Crystal	Space group	Case	Method	Remark	Result
F-terminated amorphous Al₂O₃ (7.2 F nm⁻²)	-	surface Al atom (bonded to F and 4 O, and to F of the adsorbate; 3.3 Å below the adsorbate-free surface's top heavy atom) beside intact adsorbed BF3, coverage 0.90 per nm²	r2SCAN on r2SCAN+rVV10 geometries	one small patch, and a learned potential made the glass; the surface is metastable, as it has a lower form; a bond of the surface opens	ground-state Bader charge of Al 2.53 e; net Bader charge of the core-ionized aluminum atom, core-hole charge included 3.02 e
clean (110)-oriented NiAl surface	-	surface Al atom (bonded to 6 Ni and 2 Al, and to N of the adsorbate; 0.3 Å above the adsorbate-free surface's top heavy atom) beside intact adsorbed NMe3, coverage 1.08 per nm²	r2SCAN on r2SCAN+rVV10 geometries	-	ground-state Bader charge of Al 1.68 e; net Bader charge of the core-ionized aluminum atom, core-hole charge included 0.27 e
2H-AlN	-	germanium-vacancy pair (Ge(Al)–v(N)), charge +2, atom: Al with 3 N at 1.83 to 1.85 Å, 2.1 Å from the defect	DFT-r2SCAN	-	ground-state Bader charge of Al 2.28 e; shift in the QTAIM atomic charge of Al from its value in the defect-free crystal -0.13 e
clean (110)-oriented RuAl surface	-	surface Al atom (bonded to 6 Ru and 3 Al, and to 2 C of the adsorbate; 0.3 Å below the adsorbate-free surface's top heavy atom) beside reacted thiophene (rearranged), coverage 1.00 per nm²	r2SCAN on r2SCAN+rVV10 geometries	other products may be lower	ground-state Bader charge of Al 2.12 e; net Bader charge of the core-ionized aluminum atom, core-hole charge included 1.04 e
Ta2N	P-31m	Al on N's site, the lowest of the inequivalent sites	DFT-r2SCAN	-	Bader charge on Al 0.60 e; Al magnetic moment 0.0 Bohr magnetons; V_rel 15.9 Å^3; shortest aluminum-tantalum distance 2.40 Å